Simulation summary

DFT (PBEsol) gives the band of the bend of OH bonded to two Al (the 5th highest in wavenumber of 7 such; 2 modes per cell) at the reacting site before the step O-H* + (O)2MoF4* → (O)3MoF3* + HF (earlier: MoF6 binds at O-H and loses F as HF, then the grafted group loses F as HF to another O-H) on hydroxylated α-Al2O3(0001), with 15.3 bridging OH per nm² (1.4 nm² cell) (remark: not checked against measurements; less sure, as it couples to atoms that were held) an infrared intensity (per cell, field normal to the surface) of 13 km/mol.
DFT (PBEsol) gives the band of the bend of CH bonded to two C (the 7th highest in wavenumber of 7 such; one mode per cell) at the reacting site after the step Si-H* + CoCp2 → Si-C5H5* + CoH(C5H5) on hydrogen-terminated silicon (100)-(2×1) with one hydrogen atom at each end of every dimer (1.2 nm² cell) (remark: not checked against measurements; the product may have lower forms) an infrared intensity (per cell, field normal to the surface) of 1.1 km/mol.
rev-vdW-DF2 predicts that the band of the Hf-N stretch of NH2 bonded to Hf and N (one mode per cell) at the reacting site after the step O-HfCl3* + N2H4 → O-HfCl2(NHNH2)* + HCl (earlier: HfCl4 binds at O-H and loses Cl as HCl) on low-cristobalite SiO₂(101) (single-silanol coverage: 4.9 nm⁻²) (1.6 nm² cell) (remark: not checked against measurements; the product may have lower forms; less sure, as it couples to atoms that were held) has an infrared intensity (per cell, field normal to the surface) of 24 km/mol.
DFT (PBEsol) gives the band of the Si-N stretch of NH2 bonded to Si (mixed with the motion of the slab's own bonds; the higher in wavenumber of 2 such; 3 modes per cell) at the reacting site after the step Ru(dmbd)(CO)3 → Ru(dmbd)(CO)2* + CO (dmbd = 2,3-dimethylbutadiene) on β-Si3N4(0001) with 6.0 NH2 and 6.0 NH per nm² (1.5 nm² cell) (remark: not checked against measurements; the product may have lower forms) an infrared intensity (per cell, field normal to the surface) of 43 km/mol.
DFT (PBEsol) gives the band of the symmetric Mo-F stretch of F bonded to three Mo (one mode per cell) at the reacting site before the step F* + SiMe3* → SiMe3F (earlier: SiMe3F dissociates at its bond to F) on bare Mo(110) (1.1 nm² cell) (remark: not checked against measurements) an infrared intensity (per cell, field normal to the surface) of 1.6 km/mol.
DFT (PBEsol) predicts that the band of the bend of OH bonded to In and Zn (the lower in wavenumber of 2 such; one mode per cell) at the reacting site before the step O-H* + O-SiH2(NHtBu)* → (O)2SiH2* + tBuNH2 (earlier: SiH2(NHtBu)2 binds at O-H and loses NHtBu as tBuNH2) on amorphous InGaZnO₄ surface with 6.9 OH groups per nm² (1.2 nm² cell) (remark: not checked against measurements; one small patch, and a learned potential made the glass; less sure, as it couples to atoms that were held; rough, from few k-points) has an infrared intensity (per cell, summed over both in-plane directions) of 110 km/mol.
r²SCAN+rVV10 gives the band of the symmetric N-C stretch of CH3 bonded to N (3 modes per cell) at the reacting site after the step Si-H* + Hf(NMe2)4 → Si-Hf(NMe2)3* + HNMe2 on (2×1)-reconstructed Si₀.₅Ge₀.₅(100) surface with each dimer atom capped by a single H (1.2 nm² cell) (remark: not checked against measurements; one random arrangement of the alloy; the product may have lower forms) an infrared intensity (per cell, field normal to the surface) of 13 km/mol.
rev-vdW-DF2 predicts that the band of the symmetric Ti-O stretch of OH bonded to three Ti (mixed with the symmetric Ti-O stretch of O bonded to three Ti; the lower in wavenumber of 2 such; one mode per cell) on TiN(111) capped by a complete O layer occupying the sites the next N layer would take, one O in three bearing H (0.9 nm² cell) (remark: not checked against measurements; an idealized termination) has an infrared intensity (per cell, field normal to the surface) of 0.6 km/mol.
DFT (PBEsol) gives the band of the bend of OH bonded to two Hf (the 4th highest in wavenumber of 4 such; one mode per cell) at the reacting site before the step O-H* + HfCl4 → O-HfCl3* + HCl on amorphous HfO₂ surface with 6.7 OH groups per nm² (1.2 nm² cell) (remark: not checked against measurements; one small patch, and a learned potential made the glass; less sure, as it couples to atoms that were held) an infrared intensity (per cell, field normal to the surface) of 22 km/mol.
r²SCAN+rVV10 gives the band of the scissor of CH2 bonded to C and three Ru (2 modes per cell) at the reacting site after the step ZnEt* → Zn* + Et* (earlier: ZnEt2 dissociates at its bond to Et) on bare Ru(0001) (1.0 nm² cell) (remark: not checked against measurements; the product may have lower forms) an infrared intensity (per cell, field normal to the surface) of 0.0 km/mol.
r²SCAN+rVV10 gives the band of the antisymmetric Hf-N stretch of N bonded to two C and Hf (mixed with the skeletal bend at N bonded to two C and Hf; rock of CH3 bonded to N; one mode per cell) at the reacting site after the step O-H* + Hf(NMe2)4 → O-Hf(NMe2)3* + HNMe2 on (0001)-oriented SiC (4H polytype) with one OH bonded to each uppermost silicon atom (1.0 nm² cell) (remark: not checked against measurements; an idealized termination; the product may have lower forms; less sure, as it couples to atoms that were held) an infrared intensity (per cell, field normal to the surface) of 2.9 km/mol.